Calculated properties

DFT-PBEsol run on AlNi4La2P3 (P-4m2, No. 115), neutral antisite Al on the P sublattice (Al_P) (4-fold site), 30-atom cell finished: density of electronic states g(E) within roughly 0.4 eV on either side of the Fermi level = 0.592 states/eV per atom
DFT-PBEsol run on BiAu3Mg2 (P4/mmm, No. 123), As-for-Bi substitution (As_Bi), 1 in 4 finished: density of electronic states g(E) within roughly 0.4 eV on either side of the Fermi level = 0.378 states/eV per atom
DFT-PBEsol run on ordered LaZn2Sn0.5Ge1.5 (C222, No. 21), In-for-Ge substitution (In_Ge) (4-fold site), 1 in 9 finished: density of electronic states g(E) within roughly 0.4 eV on either side of the Fermi level = 0.408 states/eV per atom
r2SCAN+SOC run on Ag2Au (Immm, No. 71), Cd-for-Au substitution (Cd_Au), 1 in 9 finished: density of electronic states g(E) within roughly 0.4 eV on either side of the Fermi level = 0.288 states/eV per atom
TASK run on InZnHf4N2 (P-6m2, No. 187) finished: density of electronic states g(E) within roughly 0.4 eV on either side of the Fermi level = 0.279 states/eV per atom
DFT-HSE06 run on RhPd3Y2Ge4 (C222, No. 21), Pt-for-Pd substitution (Pt_Pd) (4-fold site), 1 in 9 finished: density of electronic states g(E) within roughly 0.4 eV on either side of the Fermi level = 0.364 states/eV per atom
DFT-PBEsol run on NbTaGe (Pnma, No. 62), In-for-Ge substitution (In_Ge), 1 in 8 finished: density of electronic states g(E) within roughly 0.4 eV on either side of the Fermi level = 0.390 states/eV per atom
OFR2 run on Ti8C4NO3 (R-3m, No. 166) finished: density of electronic states g(E) within roughly 0.4 eV on either side of the Fermi level = 0.386 states/eV per atom
MS0 run on RuBa2LiO6 (Fm-3m, No. 225), Ca-for-Ba substitution (Ca_Ba), 1 in 8 finished: density of electronic states g(E) within roughly 0.4 eV on either side of the Fermi level = 0.354 states/eV per atom, spin polarization around the Fermi energy = 65.89 %, total spin moment m_s of the cell = 3.919 μ_B, largest atomic spin magnetic moment = 0.668 μ_B
DFT-HSE06 run on Ti2WMoTe8 (Pmm2), Cr substituting for Mo, 1 in 4 finished: density of electronic states g(E) within roughly 0.4 eV on either side of the Fermi level = 0.296 states/eV per atom, spin polarization around the Fermi energy = 10.99 %, total spin moment m_s of the cell = 3.633 μ_B, largest atomic spin magnetic moment = 3.395 μ_B
DFT-r2SCAN run on InPtRh2 (I4/mmm, No. 139), Ag-for-In substitution (Ag_In), 1 in 8 finished: density of electronic states g(E) within roughly 0.4 eV on either side of the Fermi level = 1.076 states/eV per atom
DFT-PBEsol run on NiFeAs (P-62m, No. 189), Pt-for-Ni substitution (Pt_Ni), 1 in 9 (remark: not the ground state) finished: density of electronic states g(E) within roughly 0.4 eV on either side of the Fermi level = 0.837 states/eV per atom, spin polarization around the Fermi energy = -49.33 %, total spin moment m_s of the cell = 12.8 μ_B, largest atomic spin magnetic moment = 1.826 μ_B
DFT-HSE06 run on Pd2F5 (P-1), neutral Pd vacancy (site 2 of 2), 28-atom cell (remark: doubtful: the result may owe much to the strain of another method's geometry) finished: density of electronic states g(E) within roughly 0.4 eV on either side of the Fermi level = 0.193 states/eV per atom
DFT-r2SCAN run on Pd9HfSc2 (P4/mmm, No. 123) finished: density of electronic states g(E) within roughly 0.4 eV on either side of the Fermi level = 0.502 states/eV per atom
DFT-HSE06 run on Bi5TiLa3 (P63/mcm, No. 193), K-for-La substitution (K_La), 1 in 12 (remark: doubtful) finished: density of electronic states g(E) within roughly 0.4 eV on either side of the Fermi level = 0.300 states/eV per atom
BEEF-vdW run on GaNi3LaB (P-31m, No. 162), neutral La vacancy defect (Vac_La) (next to 6 B, 2 La and 12 Ni), 36-atom cell finished: density of electronic states g(E) within roughly 0.4 eV on either side of the Fermi level = 0.485 states/eV per atom
DFT-HSE06 run on Cr5V3 (Cmmm, No. 65), neutral Cr vacancy defect (Va_Cr) (site 3 of 3), 32-atom cell finished: density of electronic states g(E) within roughly 0.4 eV on either side of the Fermi level = 0.647 states/eV per atom
HSE12s run on Cu3CoTi4 (I4mm, No. 107) finished: density of electronic states g(E) within roughly 0.4 eV on either side of the Fermi level = 0.550 states/eV per atom
DFT-PBEsol run on ordered Zr0.5Ti0.5IrCoZn (P-4m2, No. 115) finished: density of electronic states g(E) within roughly 0.4 eV on either side of the Fermi level = 0.381 states/eV per atom
DFT-r2SCAN run on NbWAl10 (P312), Hg substituting for Al (site 2 of 5), 1 in 40 finished: density of electronic states g(E) within roughly 0.4 eV on either side of the Fermi level = 0.370 states/eV per atom
DFT-r2SCAN run on Rh6FeNb (P4/mmm, No. 123), neutral Rh vacancy defect (Vac_Rh) (site 2 of 2), 32-atom cell finished: density of electronic states g(E) within roughly 0.4 eV on either side of the Fermi level = 0.815 states/eV per atom, spin polarization around the Fermi energy = 2.42 %, total spin moment m_s of the cell = 16.3 μ_B, largest atomic spin magnetic moment = 3.468 μ_B
rVV10 run on 1T-vanadium disulfide, Al-for-vanadium substitution (Al_V), 1 in 9 finished: density of electronic states g(E) within roughly 0.4 eV on either side of the Fermi level = 0.602 states/eV per atom, spin polarization around the Fermi energy = 25.99 %, total spin moment m_s of the cell = 5.422 μ_B, largest atomic spin magnetic moment = 0.696 μ_B
DFT-HSE06 run on Hf5Ge3 (P63/mcm, No. 193), Sc-for-Hf substitution (Sc_Hf) (8-fold site), 1 in 20 finished: density of electronic states g(E) within roughly 0.4 eV on either side of the Fermi level = 0.368 states/eV per atom
DFT-r2SCAN run on RuNbZrC (P-6m2, No. 187), W-for-Nb substitution (W_Nb), 1 in 8 finished: density of electronic states g(E) within roughly 0.4 eV on either side of the Fermi level = 0.600 states/eV per atom
DFT-HSE06 run on Y5Ru2Au (Fmmm) finished: density of electronic states g(E) within roughly 0.4 eV on either side of the Fermi level = 0.636 states/eV per atom
DFT-r2SCAN run on Sn2IrRhBa (P4/nmm, No. 129), neutral antisite Ir on the Rh sublattice (Ir_Rh), 30-atom cell finished: density of electronic states g(E) within roughly 0.4 eV on either side of the Fermi level = 0.627 states/eV per atom
HISS run on LaPd6Te2 (Cm) finished: density of electronic states g(E) within roughly 0.4 eV on either side of the Fermi level = 0.365 states/eV per atom
vdW-DF-cx run on Zn5Ag2Ir (C2/m, No. 12), neutral antisite Zn on the Ag sublattice (Zn_Ag), 32-atom cell finished: density of electronic states g(E) within roughly 0.4 eV on either side of the Fermi level = 0.282 states/eV per atom
HSE12 run on Pt2Si (diplatinum silicide) (P31m, No. 157) finished: density of electronic states g(E) within roughly 0.4 eV on either side of the Fermi level = 0.147 states/eV per atom
DFT-HSE06 run on GaNi6W (P4/mmm, No. 123), In-for-Ga substitution (In_Ga), 1 in 4 finished: density of electronic states g(E) within roughly 0.4 eV on either side of the Fermi level = 0.536 states/eV per atom
r2SCAN+rVV10 run on Sn4Rh6La (P-6m2, No. 187) finished: density of electronic states g(E) within roughly 0.4 eV on either side of the Fermi level = 0.448 states/eV per atom
DFT (LDA) run on Al2Pt2Co2NbTi (C222, No. 21) finished: density of electronic states g(E) within roughly 0.4 eV on either side of the Fermi level = 0.812 states/eV per atom, spin polarization around the Fermi energy = 4.47 %, largest atomic spin magnetic moment = 0.149 μ_B